DFT results

formula  symmetry  functional  calculated direct gap E_g^dir [eV]
CrTaOCl₅  P1  r2SCAN+U  1.41